Compound, Case, Functional, Remark, Result
interstitial H near the interface of SiO2 on Si(111), "0.1 Å into the amorphous SiO2 from interface 1, bonded to 2 Si at charge +1, bonded to 1 Si at charge -1, Fermi level at the VBM of Si, against H2 molecules", HISS, one site in one model; not checked against measurements, defect formation energy in charge state +1 0.17 eV; defect formation energy in charge state 0 1.04 eV
ZrO2 (Pca2₁) doped with Sn at 6.25% of the cation sublattice, "(111) layer under equibiaxial strain of -2%, one Zr30Sn2O64 special quasi-random cell, domain-wall-free polarization reversal through the tetragonal phase", r2SCAN+rVV10, this method missed its lab check; real films switch at far lower fields, "forward intrinsic coercive field (maximum-slope estimate from the switching path) 9.5 MV/cm; Ec,int from the path's maximum slope, backward direction 7.2 MV/cm"